Simulation summary

Q: What does PBE0-D3(BJ)//ωB97X-D3(BJ) give for the gas-phase dissociation NsBu2 → CH3CH2CHNCH(CH3)CH2CH3 + CH3 (parent molecule: di-sec-butylaminyl radical) (remark: not checked against measurements)?
A: The bond cleavage energy at 0 K is 0.92 eV.